DFT (r2SCAN) run on CaY5 [Cm] finished: field gradient Vzz (Ca) = 0.60 ×10²¹ V/m², field gradient's asymmetry (Ca) = 0.49, quadrupole coupling size (Ca) = 0.591 MHz, highest NQR line (Ca) = 0.124 MHz